Computed values

We ran r²SCAN-D4//ωB97X-D3(BJ) on the reactant complex of the gas-phase abstraction Ir(acac)(cod) + H → Ir(CH3C(O)CHC(CH2)O)(cod) + H2 (doublet; acac: acetylacetonate, cod: 1,5-cyclooctadiene) (remark: not checked against measurements) and found that its enthalpy at 298 K with respect to the infinitely separated reactants is -137.6 kJ mol⁻¹.
When TaBr5⁺(g) dissociating from its rearranged geometry to TaBr4(g) and Br⁺(g) is calculated with ωB97M-V//ωB97X-D3(BJ) (remark: not checked against measurements), the reaction energy for dissociation at 0 K is 5.02 eV.